Calculated properties

compound, symmetry, case, theory, cubic-to-harmonic force ratio in percent at classical thermal displacements, percentage contribution of four-phonon processes to the scattering of heat-carrying phonons, coherence contribution to lattice thermal conductivity in percent
monoclinic ordered CuBSe0.5S1.5, No. 5, T/K = 600, DFT-r2SCAN, 22, 12, 7
trigonal cesium technetium fluoride Cs2TcF6, No. 164, T/K = 300, DFT-r2SCAN, 21, 29, 18